We ran HISS on an H atom in an interstitial position near the boundary between orthorhombic HfO₂(100) and amorphous SiO₂ (host a-SiO₂, depth from interface 1: 6.4 Å, bonded neighbors: 1 O at q = +1, 1 Si at q = -1) (remark: one site in one model; a metastable level in HSE06; the H stays a proton, with its electrons on the stack's own atoms; the same calculation in HSE06 missed its lab check) and found that its thermodynamic transition level (+1/0) with respect to the valence band maximum of orthorhombic HfO₂ is 5.44 eV.